H2SO4-assisted hydrolysis of the Si–N bond in the silicon nitride cluster model Si(NH2)3-NHSiH3 in aqueous solution, 3 extra explicit H2O, [preassociated etchant] = 1 M, associative mechanism | ωB97M-V/SMD//B3LYP-D4 (remark: this method missed its lab check; in ωB97M-V/SMD it lies below a neighboring minimum, so is no barrier from that side) | G_rel of the 2nd TS (H transfer, 25 °C, reference: reactants at infinite separation) -67.2 kJ/mol | ΔG‡ of TS5 measured from the separated reactants (H-transfer step, 25 °C) -109.9 kJ/mol
O2 adsorbed on Ru(10-15) precovered with 5.9 C2H5 per nm², 1.35 nm² cell | rev-vdW-DF2 (remark: it may split as it lands; the layer has a lower arrangement that the search missed; the search may have missed a lower arrangement of the layer) | q_Bader(ads) -0.97 e | Δφ on adsorption 0.06 eV | highest harmonic wavenumber of the adsorbate 627 cm⁻¹
hydroxylated α-Al2O3(0001) surface with 15.3 bridging OH groups per nm², surface O atom (bonded to 2 Al, and to Si of the adsorbate; accepting an H bond from O; 0.2 Å above the adsorbate-free surface's top heavy atom) beside the adsorbed product of the step O-H* + Si(nPr)Cl3 → O-Si(nPr)Cl2* + HCl, at a coverage of 0.73/nm² | r2SCAN ΔSCF on r2SCAN+rVV10 geometries (remark: its lab check passed, but had no case like this; the product may have lower forms) | oxygen 1s ionisation energy referred to the adsorbate-free surface's vacuum level after calibration against a single measured line 535.23 eV | O 1s core-level shift with respect to the substrate line 0.99 eV | initial-state contribution to the O 1s core-level shift relative to the substrate peak 0.85 eV | final-state term of ΔEB(O 1s) relative to the substrate peak 0.14 eV
the gas-phase ion-pair formation e⁻ + C2F5Br → C2F5⁺ + Br⁻ + e⁻, parent molecule: bromopentafluoroethane | r2SCAN-D4//ωB97X-D3(BJ) (remark: not checked against measurements) | thermochemical onset at 0 K 8.81 eV
O vacancy with added N near the interface of orthorhombic Hf0.5Zr0.5O2(100) on amorphous SiO2, d = 0.3 Å from interface 1, in the o-Hf0.5Zr0.5O2 region | HSE (remark: one site in one model; not checked against measurements) | binding energy Eb referenced to an isolated N atom, positive for a bound state, with the defect charge unchanged at 0 5.10 eV | binding energy Eb referenced to an isolated N atom, positive for a bound state, with the defect charge unchanged at -1 7.99 eV | binding energy (positive if bound) relative to a free N atom (Fermi level at mid-gap of orthorhombic Hf0.5Zr0.5O2) 3.61 eV | binding energy (positive if bound) relative to a free N atom (Fermi level at the CBM of orthorhombic Hf0.5Zr0.5O2) 7.47 eV
delta-Ni2Al3 | PBEsol + Boltzmann transport (remark: the same calculation in r2SCAN missed its lab check) | electron mean free path in the a direction at 295 K, as the ρλ product over the electron-phonon resistivity 25.7 nm | electron mean free path λ along c at 295 K, from the ρλ product and the phonon-limited resistivity 28.8 nm | λe along a (current-weighted, T = 295 K) 27.8 nm | current-weighted electron MFP along c at 295 K 32.1 nm
the reaction Si2Cl6* → 2 SiCl3* on Si-terminated Mo5Si3(110) | rev-vdW-DF2 (remark: not checked against measurements) | energy change of the surface reaction, each species adsorbed on its own -1.85 eV
AlH3(N(CH3)3) adsorbed on Al-terminated RuAl(100) | rev-vdW-DF2 | ΔZPE of adsorption 0.08 eV | q_Bader(ads) -0.58 e | adsorption-induced work function change at a coverage of one adsorbate per 1.07 nm² -1.03 eV | highest harmonic wavenumber of the adsorbate 3048 cm⁻¹
the aqueous cleavage of the Si-N bond of SiF3-NHSiH3 (a cluster model of silicon nitride) by acetic acid, 3 further explicit waters, etchant at 1 mol/L, associative path | PBE0-D3(BJ)/SMD//B3LYP-D4 (remark: this method missed its lab check; ωB97M-V's Si-N barriers are far below those from measured etch rates) | Gibbs free energy barrier at 25 °C (largest rise from the reactants or any preceding minimum, including off-path minima) 43.5 kJ/mol | log10 of the pseudo-first-order Eyring rate constant per bond in s⁻¹ at 25 °C and 1 mol/L etchant 5.2
isolated neutral H–Cs atom pair, spin-polarized (unrestricted), lowest state found | scalar-relativistic r2SCAN | Nα − Nβ at R = 1.5 Å 0.00 | Nα − Nβ at R = 1.6 Å 0.00 | Nα − Nβ at R = 1.8 Å 0.00 | Nα − Nβ at R = 2 Å 0.00
RhCl(CO)2 adsorbed on Si-terminated MnP-type RhSi(011) (axes b < a < c) | detailed balance with unit sticking on rev-vdW-DF2 (remark: this method missed its lab check on binding energies) | lg(k_des/s⁻¹) at T = 200 °C -18.5 | lg(k_des/s⁻¹) at T = 300 °C -12.1 | lg(k_des/s⁻¹) at T = 400 °C -7.7
clean (110) facet of Mo, reaction MoCl5 → MoCl4* + Cl* at a full inhibitor layer of butanethiol (bound by BuSH → C4H9S* + ½ H2; 5.9 per nm²), surface cell area 1.54 nm² | rev-vdW-DF2//r2SCAN+rVV10 (remark: not checked against measurements; the inhibitors move aside, over an unknown barrier; the top may be a constrained point on the way into the layer) | apparent activation energy relative to the separated reactants 0.75 eV
gas-phase ion-pair formation e⁻ + GaBr3(SMe2) → GaBr2(SMe2)⁺ + Br⁻ + e⁻ | B2GP-PLYP-D3(BJ)//ωB97X-D3(BJ) (remark: not checked against measurements) | thermochemical onset at 0 K 6.88 eV
Ge on S's site in free-standing monolayer 2H-WS2 | rev-vdW-DF2 (remark: a lower bound, as the guest's own compounds aren't counted; not checked against measurements) | E_f (q = 0, W-rich, μ_Ge = μ(diamond-structure Ge)) 2.25 eV | E_f (q = 0, S-rich, μ_Ge = μ(diamond-structure Ge)) 3.50 eV
Hf(NEt2)4 adsorbed on bare Cu2O(111), molecular adsorption, coverage 0.81 nm⁻² | HSE06-D3//r2SCAN+rVV10 (remark: not checked against measurements) | electronic adsorption energy ΔE_ads, exothermic negative -3.67 eV
gas-phase complex formed between TiBr4 and (CH3)3CNH2 before protolysis releases HBr and leaves Ti((CH3)3CNH)Br3, singlet state | PBE0-D3(BJ)//ωB97X-D3(BJ) (remark: not checked against measurements) | H(298 K) − ΣH(free reactants, 298 K) -64.3 kJ/mol
gas-phase reaction P(NMe2)3 + NH3 → P(NH2)(NMe2)2 + HNMe2 | transition-state theory on r2SCAN-D4//PBE0-D3(BJ) (remark: not checked against measurements; the barrier from the reactants' complex may be much higher) | log10(k_obs/s⁻¹) under pseudo-first-order conditions, 100 Pa co-reactant, 200 °C -17.5 | log10(k_obs/s⁻¹) under pseudo-first-order conditions, 100 Pa co-reactant, 300 °C -14.1 | log10(k_obs/s⁻¹) under pseudo-first-order conditions, 100 Pa co-reactant, 400 °C -11.7
amorphous In-Zn-O with In:Zn = 1:1, In atom (neighbours O at 2.01, 2.08, 2.27 and 2.28 Å; H at 1.87 Å; nearest metal Zn at 2.99 Å; 1.87 Å from the defect) at an O vacancy holding one H (charge +1; as H on metal; the missing O was bonded to 4 In; nearest metals In at 2.1 Å, In at 2.2 Å, In at 2.2 Å, In at 2.4 Å and Zn at 3.5 Å) | r2SCAN ΔSCF (remark: not checked against measurements; a learned potential made the glass; without the cell's charged background, about 0.2 eV higher per unit of positive charge) | In 3d binding energy relative to the average for indium in the defect-free film 0.17 eV
amorphous In-Zn-O with In:Zn = 1:5, H atom (of a hydroxyl; nearest O at 0.966 and 2.38 Å; its O has Zn at 1.99 Å (which has 4 O), Zn at 2.04 Å (4 O), Zn at 2.10 Å (5 O)) at interstitial H (charge +1; as a hydroxyl; nearest metals Zn at 2.3 Å, Zn at 2.4 Å, Zn at 2.4 Å, Zn at 2.5 Å and Zn at 2.9 Å) | r²SCAN (remark: such values missed their lab check, which had only other elements; a learned potential made the glass; includes a lasting rearrangement of the glass) | quadrupolar coupling C_Q(²H) 0.301 MHz | η (EFG) 0.01
dissociative electron attachment to gas-phase IrF2Cl2 yielding Cl⁻ and IrF2Cl | r2SCAN-D4//ωB97X-D3(BJ) (remark: not checked against measurements) | thermochemical onset at 0 K -0.54 eV
wurtzite-type Al0.67Sc0.33N with magnesium substituted on 2.08% and hafnium on 2.08% of the cation sites, stress-free, Al30Sc16HfMgN48 SQS supercell, one configuration | r2SCAN+rVV10 | ECN of Al 4.0 | mean bond length around Al 1.907 Å | ECN of Sc 4.0 | mean bond length around Sc 2.076 Å | ECN of Mg 4.0 | mean bond length around Mg 2.060 Å
perovskite SrTiO3 with 1 Sc for Ti and 1 F for O in 4 formula units, lowest arrangement found, stress-free, space group P1 | DD-PBE0 on r2SCAN+rVV10 geometries (remark: not checked against measurements) | theoretical Eg 3.7 eV
InGaZnO4 (P2/m), Ag on Ga's site, Ga and Zn ordered in rows, charge +1, spin 1/2, about Cs symmetry, nucleus: O with 2 Zn at 1.99 to 2.00 Å, 1 Ga at 2.14 Å and 1 Ag at 2.25 Å, with the most spin | PBEsol on HSE06 geometries | ¹⁷O isotropic hyperfine coupling constant -19.2 MHz | axial component of the ¹⁷O hyperfine tensor, (A∥ − A_iso)/2 -53.8 MHz | CQ(¹⁷O) -6.59 MHz | Voronoi spin population of the atom 0.354 electrons
a single Ru adatom on W(110) with In in a quarter of its top layer | transition-state theory on r2SCAN+rVV10 (remark: not checked against measurements; the added element's arrangement is assumed; the prefactor is assumed, and may be tenfold off) | site-exchange rate per path with a top-layer atom, 25 °C 1.8e-23 s⁻¹ | site-exchange rate per path with a top-layer atom, 100 °C 2.1e-16 s⁻¹ | site-exchange rate per path with a top-layer atom, 250 °C 2.4e-08 s⁻¹ | site-exchange rate per path with a top-layer atom, 400 °C 0.00069 s⁻¹